Computed values

| Crystal | Space group | System | Theory | Remark | Result |
|---|---|---|---|---|---|
| wurtzite gallium mononitride | P63mc | substitutional Sb on the N site, in its lowest form at each charge | HSE06 | not checked against measurements | relaxation volume in charge state 0 24.2 Å^3; dE_f/dε for biaxial strain in the (001) plane, tension positive, q = 0 -446 meV/%; dE_f/dε (uniaxial stress ∥ [100], tensile ε > 0, q = 0) -152 meV/% |
| 4H-carborundum | - | C vacancy, in its lowest form at each charge | r2SCAN | not checked against measurements | relaxation volume in charge state 0 -1.7 Å^3; dE_f/dε for biaxial strain in the (001) plane, tension positive, q = 0 62 meV/%; strain sensitivity of the defect formation energy under [100] uniaxial tensile stress, signed minimum over orientations (q = 0) -31 meV/%; highest slope of formation energy vs. tensile strain among defect orientations, uniaxial stress along [100], charge 0 136 meV/% |
| copper dialuminide | I4/mcm | antisite Cu on the Al sublattice | r2SCAN | - | Ω_rel (supercell size: 192 sites) -4.3 Å^3; distance from the point-defect atom to the closest copper atom 2.58 Å; net atomic charge of the Cu defect atom from Bader analysis -0.36 e |
| beta-trisilicon tetranitride | - | interstitial Ti atom, in its lowest form at each charge | r2SCAN | not checked against measurements | trace of the relaxation volume tensor for q = +2, EF at the VBM 2.9 Å^3; relaxation volume of the defect with charge +2, electron chemical potential at the CBM 7.5 Å^3 |
| HfO2 | Pca21 | interstitial O next to interstitial O, in its lowest form at each charge | HSE06 | not checked against measurements | trace of the relaxation volume tensor for q = -2, EF at the VBM 14.3 Å^3; relaxation volume of the defect with charge -2, electron chemical potential at the CBM 11.4 Å^3; slope of defect formation energy vs. (001) biaxial tensile strain, charge state -2, Fermi level at VBM -70 meV/%; linear coefficient of E_f(ε) for uniaxial stress in the [100] direction, ε > 0 in tension, charge state -2, εF at the VBM 19 meV/% |
| magnesium monoxide | Fm-3m | interstitial F atom, in the lowest form on its migration path | PBEsol | not checked against measurements | trace of the relaxation volume tensor for q = +1, EF at the VBM 15.5 Å^3; relaxation volume of the defect with charge +1, electron chemical potential at the CBM 25.3 Å^3 |
| CuAu-type In0.5Ga0.5As | - | interstitial H atom next to an In vacancy, an ordered alloy, in its lowest form at each charge | DD-r²SCAN | not checked against measurements | trace of the relaxation volume tensor for q = -2, EF at the VBM -17.6 Å^3; relaxation volume of the defect with charge -2, electron chemical potential at the CBM -49.6 Å^3; slope of defect formation energy vs. (001) biaxial tensile strain, charge state -2, Fermi level at VBM 174 meV/%; min. dE_f/dε over orientations (uniaxial stress ∥ [100], tetragonal cell, tensile ε > 0, q = -2, EF = E_VBM) 76 meV/%; strain coefficient of the formation energy (tension positive) for uniaxial loading along [100] of the tetragonal cell with free lateral relaxation, most positive over orientations, charge -2, Fermi level at EV 95 meV/% |
| monoclinic ZrO2 | P21/c | F on O's site next to N on O's site, in its lowest form at each charge | DD-r²SCAN | the pair may not be bound; not checked against measurements | trace of the relaxation volume tensor for q = +3, EF at the VBM 3.1 Å^3; relaxation volume of the defect with charge +3, electron chemical potential at the CBM 4.0 Å^3 |
| zirconium monosilicide | Cmcm | antisite Zr on the Si sublattice | r2SCAN | - | Ω_rel (supercell size: 96 sites) 14.4 Å^3; net atomic charge of antisite Zr from Bader analysis 0.16 e |
| wurtzite aluminium nitride | P63mc | substitutional C on the Al site, in its lowest form at each charge | r2SCAN | not checked against measurements | relaxation volume in charge state 0 -6.2 Å^3; dE_f/dε for biaxial strain in the (001) plane, tension positive, q = 0 59 meV/%; strain sensitivity of the defect formation energy under [100] uniaxial tensile stress, signed minimum over orientations (q = 0) -23 meV/%; highest slope of formation energy vs. tensile strain among defect orientations, uniaxial stress along [100], charge 0 109 meV/% |
| alpha-quartz silicon(IV) oxide | - | substitutional Bi on the Si site, in its lowest form at each charge | r2SCAN | a doubtful state; not checked against measurements | trace of the relaxation volume tensor for q = -1, EF at the VBM 32.6 Å^3; relaxation volume of the defect with charge -1, electron chemical potential at the CBM 17.7 Å^3; slope of defect formation energy vs. (001) biaxial tensile strain, charge state -1, Fermi level at VBM -167 meV/%; strain derivative of the defect formation energy for uniaxial stress along [100] (tensile strain positive), charge state -1, EF at the VBM, minimum over defect orientations -92 meV/%; formation energy change per unit tensile strain under [100] uniaxial stress, highest value over orientations, q = -1, EF at the valence band maximum -25 meV/% |
| ordered Hf0.5Zr0.5O2 | Pc | native O interstitial next to substitutional W on the Hf site, an ordered alloy, in its lowest form at each charge | HSE06 | not checked against measurements | trace of the relaxation volume tensor for q = -1, EF at the VBM 4.7 Å^3; relaxation volume of the defect with charge -1, electron chemical potential at the CBM 3.0 Å^3 |
| alpha-quartz germanium(IV) oxide | - | interstitial Cu atom, in the lowest form on its migration path | r2SCAN | not checked against measurements | trace of the relaxation volume tensor for q = +1, EF at the VBM 9.3 Å^3; relaxation volume of the defect with charge +1, electron chemical potential at the CBM 16.0 Å^3 |
| nickel monosilicide | Pnma | substitutional Fe on the Ni site | r2SCAN | - | Ω_rel (supercell size: 192 sites) -0.8 Å^3; distance from the point-defect atom to the closest silicon atom 2.23 Å; net atomic charge of the Fe defect atom from Bader analysis -0.46 e |
| titanium disilicide | Fddd | N at a vacancy trap on the Si sublattice, N next to 1 Si and 3 Ti | r2SCAN | rough, from a coarse k-mesh | V_rel 2.2 Å^3 |
| face-centered cubic gold | - | interstitial B atom, in the lowest form on its migration path | RPBE | the same calculation in PBEsol missed its lab check | V_rel 10.9 Å^3 |
| hexagonal lanthanum sesquioxide | - | native O interstitial next to a native O interstitial, in its lowest form at each charge | HSE06 | the pair may not be bound; not checked against measurements | relaxation volume in charge state 0 21.5 Å^3; dE_f/dε for biaxial strain in the (001) plane, tension positive, q = 0 -180 meV/%; strain sensitivity of the defect formation energy under [100] uniaxial tensile stress, signed minimum over orientations (q = 0) -87 meV/%; highest slope of formation energy vs. tensile strain among defect orientations, uniaxial stress along [100], charge 0 16 meV/% |
| diamond cubic elemental silicon | - | Nb at a substitutional site, in its lowest form at each charge | r2SCAN | - | trace of the relaxation volume tensor for q = +1, EF at the VBM 0.8 Å^3; relaxation volume of the defect with charge +1, electron chemical potential at the CBM -2.1 Å^3; slope of defect formation energy vs. (001) biaxial tensile strain, charge state +1, Fermi level at VBM -6 meV/%; strain derivative of the defect formation energy for uniaxial stress along [110] (tensile strain positive), charge state +1, EF at the VBM, minimum over defect orientations -60 meV/%; formation energy change per unit tensile strain under [110] uniaxial stress, highest value over orientations, q = +1, EF at the valence band maximum 55 meV/% |
| cubic scandium sesquioxide | - | O vacancy, in its lowest form at each charge | DD-r²SCAN | not checked against measurements | trace of the relaxation volume tensor for q = +1, EF at the VBM 0.6 Å^3; relaxation volume of the defect with charge +1, electron chemical potential at the CBM 1.9 Å^3 |
| corundum (aluminum(III) oxide) | - | O vacancy next to substitutional Cl on the O site, in the lowest form on its migration path | r2SCAN | a rival form or path lies close; a doubtful electronic state; not checked against measurements | trace of the relaxation volume tensor for q = +1, EF at the VBM 9.9 Å^3; relaxation volume of the defect with charge +1, electron chemical potential at the CBM 17.8 Å^3 |
| bixbyite In2O3 | Ia-3 | Se on O's site, in its lowest form at each charge | r2SCAN | not checked against measurements | trace of the relaxation volume tensor for q = +2, EF at the VBM 18.5 Å^3; relaxation volume of the defect with charge +2, electron chemical potential at the CBM 29.3 Å^3; lowest (most negative or least positive) strain derivative of the formation energy among defect orientations, (001) biaxial tension, charge state +2, Fermi level at the valence band maximum -279 meV/%; max. slope of formation energy vs. (001) biaxial tensile strain across orientational variants of the defect, q = +2, EF = VBM -47 meV/%; strain derivative of the defect formation energy for uniaxial stress along [110] (tensile strain positive), charge state +2, EF at the VBM, minimum over defect orientations -116 meV/%; formation energy change per unit tensile strain under [110] uniaxial stress, highest value over orientations, q = +2, EF at the valence band maximum 12 meV/% |
| TiB2 | P6/mmm | H migration by the interstitial mechanism, at the highest saddle for diffusion in three dimensions, H next to 2 B | r2SCAN | rough, from a coarse k-mesh | V_rel 3.5 Å^3 |
| wurtzite zinc monoxide | - | interstitial He atom, in the lowest form on its migration path | HSE06 | not checked against measurements | relaxation volume in charge state 0 3.2 Å^3 |
| rhodium monosilicide | Pnma | substitutional P on the Si site | r2SCAN | - | Ω_rel (supercell size: 192 sites) -0.2 Å^3; distance from the point-defect atom to the closest rhodium atom 2.36 Å; net atomic charge of the P defect atom from Bader analysis -0.12 e |
| indium gallium zinc oxide | P2/m | substitutional Si on the Ga site, with its cations ordered, in its lowest form at each charge | DD-r²SCAN | not checked against measurements | trace of the relaxation volume tensor for q = +1, EF at the VBM -1.0 Å^3; relaxation volume of the defect with charge +1, electron chemical potential at the CBM 2.7 Å^3; slope of defect formation energy vs. (001) biaxial tensile strain, charge state +1, Fermi level at VBM 178 meV/%; linear coefficient of E_f(ε) for uniaxial stress in the [100] direction, ε > 0 in tension, charge state +1, εF at the VBM 32 meV/% |
| β-gallium sesquioxide | C2/m | substitutional Y on the Ga site, in its lowest form at each charge | r2SCAN | not checked against measurements | relaxation volume in charge state 0 12.9 Å^3; dE_f/dε for biaxial strain in the (001) plane, tension positive, q = 0 -231 meV/%; dE_f/dε (uniaxial stress ∥ [100], tensile ε > 0, q = 0) -46 meV/% |
| Al2Ti | Cmmm | Al vacancy, site of multiplicity 2 and symmetry mmm, lowest such form found, with the a axis shorter than b | r2SCAN | - | Ω_rel (supercell size: 96 sites) -3.3 Å^3 |
| ruthenium monosilicide | Pm-3m | off-center H on the Ru site | r2SCAN | - | Ω_rel (supercell size: 216 sites) -3.1 Å^3; distance from the point-defect atom to the closest ruthenium atom 1.63 Å; displacement of the H defect atom from its site center 1.23 Å; net atomic charge of the H defect atom from Bader analysis -0.28 e |
| cubic Y2O3 | Ia-3 | F on O's site next to N on O's site, in its lowest form at each charge | r2SCAN | not checked against measurements | trace of the relaxation volume tensor for q = +1, EF at the VBM 3.9 Å^3; relaxation volume of the defect with charge +1, electron chemical potential at the CBM 8.3 Å^3 |
| cubic diamond (carbon) | - | interstitial H atom next to Al at a substitutional site, in its lowest form at each charge | r2SCAN | the pair may not be bound | trace of the relaxation volume tensor for q = -2, EF at the VBM 16.0 Å^3; relaxation volume of the defect with charge -2, electron chemical potential at the CBM 14.3 Å^3; lowest (most negative or least positive) strain derivative of the formation energy among defect orientations, (001) biaxial tension, charge state -2, Fermi level at the valence band maximum -868 meV/%; max. slope of formation energy vs. (001) biaxial tensile strain across orientational variants of the defect, q = -2, EF = VBM -675 meV/%; strain derivative of the defect formation energy for uniaxial stress along [110] (tensile strain positive), charge state -2, EF at the VBM, minimum over defect orientations -568 meV/%; formation energy change per unit tensile strain under [110] uniaxial stress, highest value over orientations, q = -2, EF at the valence band maximum -278 meV/% |